Computed values

We ran optB88-vdW on TaTiS3Te (#156) and found that its N(E) within ~0.2 eV of E_F is 0.740 states/eV per atom.
We ran LDA on AuO2 (Fmmm) (-3% biaxial strain in the (001) plane) and found that its N(E) within ~0.2 eV of E_F is 0.885 states/eV per atom, its average v_F is 2.268 10⁵ m/s, its ΔE vs. the undeformed cell is 17.27 meV per atom and its average of the two in-plane principal stresses (tension taken as positive) is -6.767 GPa.
We ran r²SCAN on Co2Pd2SiGe (P-6m2) (remark: not the ground state) and found that its N(E) within ~0.2 eV of E_F is 0.367 states/eV per atom, its spin polarisation near the Fermi level is -28.40 % and its largest single-site spin moment (m_max) is 1.582 μB.
When MnAl (#221) is calculated with GGA-PBEsol, the N(E) within ~0.2 eV of E_F is 1.023 states/eV per atom, the average v_F is 2.631 10⁵ m/s, the spin polarisation near the Fermi level is -82.85 % and the largest single-site spin moment (m_max) is 1.835 μB. Experiment gives MnAl (τ, P4/mmm) an ordered moment of 1.94 μB (for Mn).
We ran r²SCAN on Ru2Co2Ni (#160) (on the lattice of Fe2Co2Ni) and found that its N(E) within ~0.2 eV of E_F is 0.986 states/eV per atom, its spin polarisation near the Fermi level is -24.67 % and its largest single-site spin moment (m_max) is 1.858 μB.
When AuCu3-type ThSn3 (#221) (-3% biaxial strain in the (001) plane) is calculated with r²SCAN (remark: doubtful), the N(E) within ~0.2 eV of E_F is 0.632 states/eV per atom, the average v_F is 6.411 10⁵ m/s and the ΔE vs. the undeformed cell is 9.690 meV per atom.
We ran r²SCAN+rVV10 on Fe2P-type Pd2Ge and found that its N(E) within ~0.2 eV of E_F is 0.229 states/eV per atom.
When β-LiAl (at 12 GPa) is calculated with MS2, the N(E) within ~0.2 eV of E_F is 0.080 states/eV per atom.
We ran LDA on MoNi2Cu (#225) and found that its N(E) within ~0.2 eV of E_F is 1.057 states/eV per atom and its average v_F is 2.010 10⁵ m/s.
We ran r²SCAN on V (#229) (at 3 GPa) and found that its N(E) within ~0.2 eV of E_F is 1.632 states/eV per atom and its average v_F is 4.209 10⁵ m/s.
We ran GGA-PBEsol on ZnSnAsSb (#160) (+1% uniaxial strain along [1-100]) (remark: doubtful) and found that its N(E) within ~0.2 eV of E_F is 0.054 states/eV per atom.
When InBiS2 (P-6m2) (at 6 GPa) is calculated with AM05, the N(E) within ~0.2 eV of E_F is 0.281 states/eV per atom and the average v_F is 4.907 10⁵ m/s.
When CuAl2 (#139) (+1.2% biaxial strain in the (001) plane) is calculated with GGA-PBEsol, the N(E) within ~0.2 eV of E_F is 0.360 states/eV per atom, the average v_F is 11.28 10⁵ m/s, the ΔE vs. the undeformed cell is 2.226 meV per atom and the average of the two in-plane principal stresses (tension taken as positive) is 2.177 GPa.
We ran r²SCAN on CoCu (#187) (+2.25% biaxial strain in the (10-10) plane, other dimensions held) and found that its N(E) within ~0.2 eV of E_F is 0.513 states/eV per atom, its average v_F is 5.373 10⁵ m/s, its spin polarisation near the Fermi level is -44.24 % and its largest single-site spin moment (m_max) is 1.904 μB.
When HfVN2 (#187) is calculated with GGA-PBEsol, the N(E) within ~0.2 eV of E_F is 0.617 states/eV per atom and the average v_F is 3.730 10⁵ m/s.
We ran GGA-PBE on La2BiAlO6 (#123) (remark: doubtful) and found that its N(E) within ~0.2 eV of E_F is 0.249 states/eV per atom.